With r2SCAN, we obtain for the (021) surface of BaFe2S4 (Cccm) (remark: may be polar) a surface energy per unit area of 0.51 J/m2. With r2SCAN+rVV10, we obtain for Mg3In4Te9 (001) (C2, #5) a surface energy per unit area of 0.48 J/m2. With r2SCAN, we obtain for LaNi3Tc4O12 (Im-3, #204) an atomic volume of 10.8 Å^3/atom. With r2SCAN, we obtain for BeAl2SiN4 (110) (Pmn21, #31) an ionization potential (IP) of 6.08 eV. Calculations on BaCaPtAs2 (P21, #4) with r2SCAN yield an E_form of -1.14 eV atom⁻¹. With r2SCAN, we obtain for FrPtTlSb2 (Cmcm) an atomic volume of 37.6 Å^3/atom. With r2SCAN, we obtain for Ru34AlO2 (P3m1, #156) an E_form of -0.15 eV atom⁻¹. Calculations on Co2Pt8Be7Ga3 (Pmmm, #47) (treated as non-magnetic) with r2SCAN yield a ρ_calc of 13.61 g cm⁻³, a cohesive energy Ec of 5.13 eV atom⁻¹ and an electronic density of states at the Fermi level N(EF) of 0.222 per eV per atom.